DFT results

Task: estimate the MACE-MPA-0+D3(BJ) (machine-learned potential) result for LaBaNO (space group #8).
Answer: atomic volume 20 A^3/atom

Q: What does r2SCAN give for the Er-Pd-Sn compound ErPdSn (space group #189)?
A: The atomic volume is 21 A^3/atom.

Task: estimate the PBEsol+D3(BJ) result for AlCsC2S5O (space group #1).
Answer: atomic volume 21 A^3/atom

Task: estimate the LDA result for GeSiC (space group #156) (pressurized to 12 GPa).
Answer: atomic volume 12 A^3/atom